Calculated properties

[r²SCAN] SrCuSeF (space group P4/nmm, No. 129): energy separation ΔE to the next valence band = 0.00 eV
[r²SCAN] TiFeRuSi (titanium iron ruthenium silicide) (space group F-43m, No. 216): energy separation ΔE to the next valence band = 0.00 eV
[r²SCAN] Tl2SrTa2O7 (space group I4/mmm): energy separation ΔE to the next valence band = 0.00 eV
[r²SCAN] AgSnVO5 (space group C2/c): energy separation ΔE to the next valence band = 0.13 eV